Simulation summary

crystal, symmetry, case, theory, result
hexagonal PdCa₆Sb₂, P6̄2m, "tin-for-antimony substitution, doped with 16.7% tin", rMS-RPBEl, DOS within ~0.4 eV of EF 0.607 states/eV per atom
tetragonal Ir₅Cr(1 1 0) surface, P4/mmm, t_film = 5.7 Å, optB88-vdW, WF 5.14 eV
orthorhombic CdPb₅S₃Se₃, Pmm2, "chlorine-for-sulfur substitution (site 1 of 3), 1-in-6 replacement", MACE-MPA-0 (machine-learned potential), substitution energy -0.73 eV
γ′-Co₃Ta, -, -, SOGGA, DOS within ~0.4 eV of EF 1.080 states/eV per atom